Calculated properties

DFT (r2SCAN) run on Ti2VMoC4 (R3m), (11-20) surface, 4.5 Å film finished: average nearest-neighbor distance = 2.033 Å, geometric slab thickness excluding atomic radii = 3.133 Å, separation of the closest pair of atoms = 1.981 Å